DFT results

HSE06//r²SCAN+rVV10 predicts that the reaction HF(g) → HF(surface, split or whole) on α-cristobalite SiO2(101) with 4.9 F per nm², after adsorbing 2.5 HF per nm² (1.63 nm² cell) (remark: not checked against measurements; a rebuilt layer, which a real surface needn't reach) has a mean ΔE_rxn from zero up to this coverage of -0.33 eV and a ΔEr averaged over the coverage interval starting at 1.2 nm⁻² and ending at this coverage of -0.34 eV.

PBEsol ΔSCF on r²SCAN+rVV10 geometries predicts that a surface O atom (bonded to Ga, and to W of the adsorbate; 0.6 Å below the adsorbate-free surface's top heavy atom) beside the adsorbed product of the step O-WF5* + H2O → O-WF4(OH)* + HF (earlier: WF6 binds at O-H and loses F as HF) on amorphous InGaZnO4 with 6.9 OH groups/nm² (adsorbed at a surface density of 0.86 × 10¹⁴ per cm²) (remark: its lab check passed, but had no case like this; one small patch, and a learned potential made the glass; the surface is metastable, as it has a lower form; the product may have lower forms) has an O 1s BE (vs. E_vac of the adsorbate-free surface, one-point calibration to experiment) of 536.45 eV and an EB(O 1s) − EB(substrate O 1s) of 1.81 eV.